Computed values

## SiHMe(OEt)2 adsorbed on α-cristobalite SiO2(101) with 4.9 single silanols per nm², coverage 0.61 per nm², intact
ωB97M-V//r2SCAN+rVV10 results
remark: the same calculation in r2SCAN+rVV10 missed its lab check
ΔE_ads (negative means binding): -1.06 eV

## zero-bias junction of w-AlN(0001) with Si-terminated NiSi2(111) on both sides, single-domain ferroelectric 8 cation planes thick, misfit taken up by straining fluorite-type NiSi2, abrupt interfaces
RPBE on r2SCAN+rVV10 geometries results
remark: the same calculation in HSE06 missed its lab check; the electrode is strained by up to 5.8%; an electrode reconstructed
n-type Schottky barrier with polarisation pointing away from the interface: 1.52 eV
electron barrier Φ_e at the interface with positive bound polarization charge: 2.46 eV
φ_Bp at the interface where P points from the electrode into the film: 2.85 eV
depth of the valence-band maximum below the electrode Fermi level (P toward the interface): 1.91 eV